At the rev-vdW-DF2 level, a 3-layer stack of MoSe2 in AbA BcB AbA stacking (sites lettered from the bottom, anions in capitals, doped by two symmetric gates, carriers at 300 K, atoms held fixed) (remark: not checked against measurements) shows a share of the doped holes in layer 1 from the bottom at p_2D = 0.3×10¹³ cm⁻² of 0.19, a share of the doped holes in layer 2 from the bottom at p_2D = 0.3×10¹³ cm⁻² of 0.61, a share of the doped holes in layer 3 from the bottom at p_2D = 0.3×10¹³ cm⁻² of 0.19, a fraction of carriers in layer 1 from the bottom at an electron density of 0.3×10¹³ cm⁻² of 0.29, a fraction of carriers in layer 2 from the bottom at an electron density of 0.3×10¹³ cm⁻² of 0.41 and a fraction of carriers in layer 3 from the bottom at an electron density of 0.3×10¹³ cm⁻² of 0.29.